crystal; space group; functional; absorption of a small sphere in water (400 to 700 nm) [μm²/μm³]; absorption of a small sphere in water (700 to 1350 nm) [μm²/μm³]
Y6Rh2Te3S; C2/m, No. 12; r²SCAN+rVV10; 11; 12
CrCo2Ni9; P4/mmm, No. 123; r²SCAN; 12; 3.1
CaPd2Ga3; P6/mmm, No. 191; r²SCAN; 25; 3.8
La2CuZn4Ga3; P-4m2, No. 115; r²SCAN; 16; 6.1
LiYbGaF6; P-31c, No. 163; r²SCAN; 0.64; 1.6
Y2Ni4As3P; P-4m2, No. 115; r²SCAN; 16; 6.7
Sc3Hf5As8; R-3m, No. 166; r²SCAN; 15; 13
Mg4Pt2Ga3; C2/m; r²SCAN; 18; 4.4
La2Y2CSb2; I4/mmm; r²SCAN+rVV10; 14; 11
Zr3Ru2Pt; P4/mmm, No. 123; r²SCAN; 14; 5.1
Nb3Rh2Pd; P4/mmm, No. 123; r²SCAN; 12; 4.1
Y2Pd2Zn15; R-3m, No. 166; r²SCAN; 17; 3.6